[r²SCAN] Pd₃O₈ (R-3, no. 148), on the lattice of Ni3O8: mean distance to the nearest neighbour = 1.637 Å, mean distance from the Pd site to its 6 nearest neighbours = 1.993 Å
[GGA-PBEsol] ZnSiSbP (I2₁2₁2₁, no. 24), on the lattice of ZnSiSbAs: mean distance to the nearest neighbour = 2.441 Å, mean distance from the P site to its 4 nearest neighbours = 2.412 Å
[HSE] anti-Ruddlesden–Popper Ca₄Bi₂O, +3.6% shear strain between [001] and [100]: mean distance to the nearest neighbour = 2.718 Å, shortest distance from Bi to its first shell of neighbours = 3.251 Å, longest distance from Bi to its first shell of neighbours = 3.384 Å
[HSE] SrPb₂SnTe₃S (Pm, no. 6), +2% uniaxial strain along [100], other dimensions held: mean distance to the nearest neighbour = 3.045 Å, shortest distance from S to its first shell of neighbours = 2.776 Å, longest distance from S to its first shell of neighbours = 3.211 Å
[r²SCAN] BaAg₂IrF₈ (P2/m, no. 10), +4.5% biaxial strain in the (100) plane, other dimensions held: mean distance to the nearest neighbour = 2.185 Å, shortest distance from F to its first shell of neighbours = 1.947 Å, longest distance from F to its first shell of neighbours = 3.002 Å
[r²SCAN] Ba3GeO (Pm-3m), on the lattice of Ba3SnO: mean distance to the nearest neighbour = 2.959 Å, mean distance from the Ge site to its 12 nearest neighbours = 3.864 Å
[GGA-PBEsol] PrCuAl3 (I4mm), on the lattice of PrAgAl3: mean distance to the nearest neighbour = 2.618 Å, mean distance from the Cu site to its 5 nearest neighbours = 2.493 Å
[HSE06+D3] AlInS₃ (R3m, no. 160), on the lattice of AlInSe3: mean distance to the nearest neighbour = 2.440 Å, mean distance from the S site to its first shell of neighbours = 2.512 Å
[HSE] hexagonal La₂O₃ (P-3m1, no. 164), +1.5% shear strain between [1-100] and [0001]: mean distance to the nearest neighbour = 2.429 Å, shortest distance from O to its first shell of neighbours = 2.358 Å, longest distance from O to its first shell of neighbours = 2.755 Å
[r²SCAN] cubic perovskite SrNbO3 (Pm-3m), +2% biaxial strain in the (001) plane, other dimensions held: mean distance to the nearest neighbour = 2.209 Å, shortest distance from O to its first shell of neighbours = 2.019 Å, longest distance from O to its first shell of neighbours = 2.060 Å
[HSE] KGaSe₂ (I-42d, no. 122), on the lattice of KInSe2: mean distance to the nearest neighbour = 2.720 Å, mean distance from the Ga site to its 4 nearest neighbours = 2.471 Å
[r²SCAN] TiNbMo₅ (Fmm2, no. 42), +1% uniaxial strain along [010], other dimensions held: mean distance to the nearest neighbour = 2.716 Å, shortest distance from Ti to its first shell of neighbours = 2.729 Å, longest distance from Ti to its first shell of neighbours = 3.318 Å
[r²SCAN] D1a MoNi₄, +2% biaxial strain in the (110) plane, other dimensions held: mean distance to the nearest neighbour = 2.538 Å, shortest distance from Mo to its first shell of neighbours = 2.544 Å, longest distance from Mo to its first shell of neighbours = 2.585 Å
[HSE] ZnMn₂TiO₆ (R3, no. 146), +1.5% biaxial strain in the (0001) plane, other dimensions held: mean distance to the nearest neighbour = 1.931 Å, shortest distance from Mn to its first shell of neighbours = 1.899 Å, longest distance from Mn to its first shell of neighbours = 2.301 Å
[r²SCAN] CoPtNi₃Al₅ (I4mm, no. 107), +3% biaxial strain in the (001) plane, other dimensions held: mean distance to the nearest neighbour = 2.514 Å, shortest distance from Al to its first shell of neighbours = 2.488 Å, longest distance from Al to its first shell of neighbours = 2.934 Å
[HSE06+D3] C₆H₁₄N₄O₆ (P2₁/c, no. 14), +4.5% biaxial strain in the (100) plane, other dimensions held: mean distance to the nearest neighbour = 1.098 Å, shortest distance from C to its first shell of neighbours = 1.088 Å, longest distance from C to its first shell of neighbours = 1.342 Å
[GGA-PBEsol] Sc₂MnNi₃ (Cmmm, no. 65), +1.6% uniaxial strain along [001], other dimensions held: mean distance to the nearest neighbour = 2.572 Å, shortest distance from Ni to its first shell of neighbours = 2.531 Å, longest distance from Ni to its first shell of neighbours = 3.239 Å
[r²SCAN] Ti₂Al₂C₃ (C2/m, no. 12), +4.5% shear strain between [001] and [010]: mean distance to the nearest neighbour = 2.034 Å, shortest distance from Ti to its first shell of neighbours = 2.072 Å, longest distance from Ti to its first shell of neighbours = 2.238 Å
[r²SCAN] SnC₉Si₂ (P-4m2, no. 115), +3.6% uniaxial strain along [110], other dimensions held: mean distance to the nearest neighbour = 1.755 Å, shortest distance from C to its first shell of neighbours = 1.664 Å, longest distance from C to its first shell of neighbours = 1.851 Å
[r²SCAN] Al2Sn2O7 (C2/c), on the lattice of Al2Ge2O7: mean distance to the nearest neighbour = 1.815 Å, mean distance from the Sn site to its 4 nearest neighbours = 1.944 Å
[r²SCAN] In₆GaP₂Sb₅ (R3m, no. 160), on the lattice of In6GaAs2Sb5: mean distance to the nearest neighbour = 2.705 Å, mean distance from the P site to its 4 nearest neighbours = 2.637 Å
[r²SCAN] LiZr3C2 (P63/mmc), on the lattice of MgZr3C2: mean distance to the nearest neighbour = 2.454 Å, mean distance from the Li site to its 12 nearest neighbours = 3.356 Å
[r2SCAN+D3(BJ)] SeO2 (P42/mbc), -3.6% uniaxial strain along [100], other dimensions held: mean distance to the nearest neighbour = 1.695 Å, shortest distance from O to its first shell of neighbours = 1.639 Å, longest distance from O to its first shell of neighbours = 1.808 Å
[HSE06+D3] ZrS2 (P63mc), +1% biaxial strain in the (0001) plane, other dimensions held: mean distance to the nearest neighbour = 2.564 Å, shortest distance from Zr to its first shell of neighbours = 2.564 Å, longest distance from Zr to its first shell of neighbours = 2.565 Å
[r²SCAN] ScInN2 (R-3m), on the lattice of YScN2: mean distance to the nearest neighbour = 2.337 Å, mean distance from the In site to its 6 nearest neighbours = 2.390 Å
[r²SCAN] TiFe₂Ge (Fm-3m, no. 225), on the lattice of HfFe2Ge (remark: doubtful): mean distance to the nearest neighbour = 2.566 Å, mean distance from the Ti site to its 8 nearest neighbours = 2.566 Å
[r²SCAN] Sr₂OsBiO₆ (R-3, no. 148), on the lattice of Ba2OsBiO6: mean distance to the nearest neighbour = 2.150 Å, mean distance from the Sr site to its 9 nearest neighbours = 2.877 Å
[r²SCAN] Ni₃S (C2/m, no. 12), +3.6% shear strain between [010] and [100]: mean distance to the nearest neighbour = 2.188 Å, shortest distance from S to its first shell of neighbours = 2.165 Å, longest distance from S to its first shell of neighbours = 2.528 Å
[r²SCAN] Sc₂Co₃Ir₃B₄ (P6/mmm, no. 191), +2.25% shear strain between [1-100] and [0001]: mean distance to the nearest neighbour = 2.198 Å, shortest distance from B to its first shell of neighbours = 2.005 Å, longest distance from B to its first shell of neighbours = 2.212 Å
[GGA-PBEsol] Mn3Co4Pt (P-4m2), +1.5% shear strain between [100] and [001] (remark: doubtful): mean distance to the nearest neighbour = 2.448 Å, shortest distance from Pt to its first shell of neighbours = 2.528 Å, longest distance from Pt to its first shell of neighbours = 2.626 Å
[r²SCAN] Mn₇Ru (I4/mmm, no. 139), on the lattice of V7Ru: mean distance to the nearest neighbour = 2.572 Å, mean distance from the Mn site to its first shell of neighbours = 2.651 Å
[r²SCAN] Hf₃NbRu₃Co (Amm2, no. 38), on the lattice of Ti3NbRu3Co: mean distance to the nearest neighbour = 2.645 Å, mean distance from the Hf site to its first shell of neighbours = 2.806 Å